| compound | system | functional | remark | initial-state shift in N 1s core-electron binding energy (ΔCEBE) from its perfect-crystal value, for a single atom 1.2 Å from the defect center [eV] | initial-state shift in N 1s core-electron binding energy (ΔCEBE) from its perfect-crystal value, for a single atom 2.1 Å from the defect center [eV] | initial-state contribution to the N 1s XPS binding-energy shift from the pristine crystal, averaged over 2 atoms 2.6 Å from the defect centre [eV] | initial-state contribution to the N 1s XPS binding-energy shift from the pristine crystal, averaged over 2 atoms 3.1 Å from the defect centre [eV] | initial-state shift in N 1s core-electron binding energy (ΔCEBE) from its perfect-crystal value, for a single atom 3.4 Å from the defect center [eV] |
|---|---|---|---|---|---|---|---|---|
| AlN | Ga-for-Al substitution complexed with a Mg-for-Al substitution, charge state -1 | r²SCAN | such values missed their lab check | -0.96 | -0.25 | -1.17 | -0.28 | -1.07 |